DFT results

When an O atom (bonded to 2 In and 1 Ga; 2.50 Å from the defect) at interstitial H (charge -1; as a hydroxyl; nearest metals Zn at 2.4 Å, Ga at 2.4 Å, Zn at 2.7 Å, In at 3.1 Å and In at 3.3 Å) in non-crystalline InGaZnO4 is calculated with LAK on r²SCAN geometries (remark: such values missed their lab check; a learned potential made the glass; metals trap two of the electrons, and in HSE06 such forms are almost never as stable as charge +1; includes a lasting rearrangement of the glass), the quadrupole coupling C_Q of ¹⁷O is 3.95 MHz.